DFT results

Compound  System  Functional  Remark  Gallium-69 contact hyperfine constant [MHz]  Anisotropic part (A∥ − a_iso)/2 of the ⁶⁹Ga hyperfine interaction [MHz]
beta-Ga2O3  defect pair of a nitrogen-for-oxygen substitution and a lithium-for-gallium substitution, charge +2, spin 1/2, on the Ga site with 4 O at a mean 1.84 Å and the O site with 3 Ga at a mean 1.87 Å, about C1 symmetry, nucleus: Ga with 3 O at 1.80 to 1.86 Å and 1 N at 2.06 Å, 2.06 Å from the atom with the most spin  HSE  the isotropic part lacks core polarization  -1.03  7.55
GaN  defect pair of a nitrogen self-interstitial and a silicon-for-gallium substitution, charge +1, spin 1/2, about Cs symmetry, nucleus: Ga with 4 N at 1.90 to 1.92 Å, 1.9 Å from the atom with the most spin, mean of 2 alike  DD-PBE0 on HSE06 geometries  the isotropic part lacks core polarization  -76.1  -1.67